compound  space group  system  method  remark  result
cubic elemental tantalum  Im-3m, no. 229  Sc at a substitutional site (Sc_Ta)  DFT (r2SCAN)  not checked against measurements  solution energy of Sc relative to bulk Sc 0.90 eV
OsAl  Pm-3m  Sc on Al's site, rich limits set by the pure elements or spontaneous vacancies, ignoring other compounds  DFT (r2SCAN)  not checked against measurements  defect formation energy of dissolved Sc, Os-rich chemical potentials, bulk Sc reference -0.67 eV; defect formation energy of dissolved Sc, Al-rich chemical potentials, bulk Sc reference 0.21 eV
Ag atom inserted into amorphous Al2O3  -  charge state +1, E_F at midgap, averaged over the lowest-energy site of each cell  DFT (r2SCAN)  not checked against measurements; a learned potential made the glass; the glass settled further in some cells  solution energy relative to bulk Ag 1.69 eV; E_sol (ref. free Ag atom) -1.18 eV
added Y atom in hydrogenated amorphous silicon carbide with 42% H (SiC:H)  -  charge state +3, E_F at midgap, averaged over the lowest-energy site of each cell  DD-PBE0 on r2SCAN geometries  not checked against measurements; the glass is a bond-switching model; the glass settled further in some cells  E_sol (ref. free Y atom) -0.06 eV
TiAlN2  I41/amd  Ta on Al's site, an ordered alloy  PBEsol on r2SCAN geometries  not checked against measurements  Ta impurity formation energy, referenced to bulk Ta and bulk Al -0.34 eV
hexagonal titanium diboride  P6/mmm, no. 191  Mn incorporated on the B sublattice (Mn_B)  optB86b-vdW on r2SCAN geometries  not checked against measurements; may not be converged with the cell's size  Mn impurity formation energy, referenced to bulk Mn and bulk B 5.87 eV
W  Pm-3n  interstitial B, most stable site, B next to 7 W, B taken from B2H6 with release of H2  r2SCAN+rVV10 on rescaled r2SCAN geometries  the same calculation in r2SCAN missed its lab check on heats of solution  solution energy without ZPE correction 1.95 eV; solution energy E_sol with r²SCAN ZPE 1.63 eV
cubic nickel monoaluminide  Pm-3m, no. 221  vanadium incorporated on the Al sublattice  RPBE on r2SCAN geometries  not checked against measurements  V impurity formation energy, referenced to bulk V and bulk Al 1.21 eV
orthorhombic rhodium monosilicide  Pnma, no. 62  Ta incorporated on the Rh sublattice (Ta_Rh)  RPBE on r2SCAN geometries  not checked against measurements; may not be converged with the cell's size  Ta impurity formation energy, referenced to bulk Ta and bulk Rh 1.86 eV
Ge atom inserted into amorphous Ta4N  -  inserted into the largest voids, then relaxed, average over sites  RPBE on r2SCAN geometries  not checked against measurements; a learned potential made the glass  solution energy relative to bulk Ge -0.89 eV
hexagonal molybdenum monophosphide  P-6m2, no. 187  La incorporated on the Mo sublattice (La_Mo), chemical potentials bounded by the elemental phases or spontaneous vacancy formation, competing compounds not considered  RPBE on r2SCAN geometries  not checked against measurements  defect formation energy of dissolved La, Mo-rich chemical potentials, bulk La reference 2.59 eV; defect formation energy of dissolved La, P-rich chemical potentials, bulk La reference 1.34 eV
hexagonal vanadium aluminium carbide  P6_3/mmc, no. 194  N in an interstitial position (N_i), most favorable position, N surrounded by 3 Al and 2 V atoms, with respect to N in gaseous N2  DFT (r2SCAN)  not checked against measurements  solution energy without ZPE correction -0.79 eV; E_sol (with ZPE) -0.75 eV
PtAl2  Fm-3m  Si on Pt's site, rich limits set by the pure elements or spontaneous vacancies, ignoring other compounds  RPBE on r2SCAN geometries  not checked against measurements  defect formation energy of dissolved Si, Pt-rich chemical potentials, bulk Si reference 1.98 eV; defect formation energy of dissolved Si, Al-rich chemical potentials, bulk Si reference -0.66 eV
Mg atom inserted into amorphous ZrO2  -  charge state +2, E_F at midgap, averaged over the lowest-energy site of each cell  HSE06 on r2SCAN geometries  not checked against measurements; a learned potential made the glass  E_sol (ref. free Mg atom) -5.74 eV
cubic gold  Fm-3m, no. 225  Cr at a substitutional site (Cr_Au)  PBEsol on r2SCAN geometries  not checked against measurements  solution energy of Cr relative to bulk Cr 0.25 eV
hexagonal Ta2AlC  P6_3/mmc, no. 194  Y incorporated on the Al sublattice (Y_Al)  DFT (r2SCAN)  not checked against measurements  Y impurity formation energy, referenced to bulk Y and bulk Al 1.95 eV
TaN  P-62m  interstitial V  optB86b-vdW on r2SCAN geometries  not checked against measurements; may not be converged with the cell's size  solution energy of V relative to bulk V 7.43 eV
Ti atom inserted into amorphous AlN  -  charge state +3, E_F at midgap, averaged over the lowest-energy site of each cell  DFT (r2SCAN)  not checked against measurements; a learned potential made the glass; charge or spin leaves the guest in some cells  solution energy relative to bulk Ti 1.12 eV; E_sol (ref. free Ti atom) -3.52 eV
amorphous GeSe  -  one Ar atom, at one cell's lowest site, centred 2.74 Å from the nearest atom of the undisturbed glass, closest contact Ar to Se 3.34 Å  r2SCAN+rVV10  not checked against measurements; a learned potential made the glass  gas insertion energy E_ins (w.r.t. the free gas, negative for binding) 0.17 eV; zero-point vibrational energy (ZPVE) correction to the solution energy 0.02 eV
trigonal Ni2Al3  P-3m1, no. 164  Rh incorporated on the Ni sublattice (Rh_Ni), chemical potentials bounded by the elemental phases or spontaneous vacancy formation, competing compounds not considered  DFT (r2SCAN)  not checked against measurements  defect formation energy of dissolved Rh, Ni-rich chemical potentials, bulk Rh reference -0.56 eV; defect formation energy of dissolved Rh, Al-rich chemical potentials, bulk Rh reference -2.15 eV
tetragonal Ta4N5  I4/m, no. 87  Bi incorporated on the N sublattice (Bi_N), most favorable crystallographically distinct site  optB86b-vdW on r2SCAN geometries  not checked against measurements  solution energy of Bi relative to bulk Bi and N2 8.74 eV
Nb  Im-3m  B trapped at a vacancy, B next to 11 Nb, including the vacancy's formation, B taken from B2H6 with release of H2  DFT (r2SCAN)  not checked against measurements  solution energy without ZPE correction 1.53 eV; E_sol (with ZPE) 1.12 eV
IrO2  P42/mnm  interstitial Mo  optB86b-vdW on r2SCAN geometries  not checked against measurements  solution energy of Mo relative to bulk Mo 2.40 eV
an extra Co atom in amorphous Al3O3N  -  charge +1, Fermi level at mid-gap, mean over cells' lowest sites  HSE06 on r2SCAN geometries  not checked against measurements; a learned potential made the glass  E_sol (ref. free Co atom) -2.54 eV
orthorhombic iridium monosilicide  Pnma, no. 62  Hf incorporated on the Ir sublattice (Hf_Ir)  PBEsol on r2SCAN geometries  not checked against measurements  Hf impurity formation energy, referenced to bulk Hf and bulk Ir 0.35 eV
cubic IrAl  Pm-3m, no. 221  Cu incorporated on the Al sublattice (Cu_Al)  PBEsol on r2SCAN geometries  not checked against measurements; may not be converged with the cell's size  Cu impurity formation energy, referenced to bulk Cu and bulk Al 1.20 eV
cubic zirconium(III) nitride  Fm-3m, no. 225  P trapped at a vacancy of Zr, P adjacent to 1 N, relative to the defect-free crystal and gas-phase P2, pure Zr as reservoir for the removed Zr  r2SCAN+rVV10 on rescaled r2SCAN geometries  not checked against measurements  solution energy without ZPE correction 4.63 eV; solution energy E_sol with r²SCAN ZPE 4.66 eV
non-crystalline GeS2  -  one Kr atom, most stable site in a single supercell, center 3.35 Å from the nearest unperturbed host atom, shortest guest–host distance d(Kr–S) = 3.43 Å  PBE0-D3(BJ) on r2SCAN+rVV10 geometries  not checked against measurements; a learned potential made the glass  gas insertion energy E_ins (w.r.t. the free gas, negative for binding) -0.24 eV
Co atom inserted into amorphous Nb2O5  -  charge state +2, E_F at midgap, averaged over the lowest-energy site of each cell  DFT (r2SCAN)  not checked against measurements; a learned potential made the glass  solution energy relative to bulk Co -1.84 eV; E_sol (ref. free Co atom) -6.46 eV
an extra Ru atom in amorphous ZrSiO4  -  charge 0, mean over cells' lowest sites  PBEsol on r2SCAN geometries  not checked against measurements; a learned potential made the glass  solution energy relative to bulk Ru 3.37 eV; E_sol (ref. free Ru atom) -4.39 eV
Sc interstitial in hydrogenated amorphous silicon nitride (a-SiN:H, 20 at.% H)  -  charge state +3, E_F at midgap, averaged over the lowest-energy site of each cell  PBEsol on r2SCAN geometries  not checked against measurements; the glass is a bond-switching model  solution energy relative to bulk Sc 0.65 eV; E_sol (ref. free Sc atom) -3.88 eV
an extra Ir atom in borosilicate glass with four B to 15 Si  -  charge +2, Fermi level at mid-gap, mean over cells' lowest sites  HSE06 on r2SCAN geometries  not checked against measurements; the glass is a bond-switching model  E_sol (ref. free Ir atom) 0.67 eV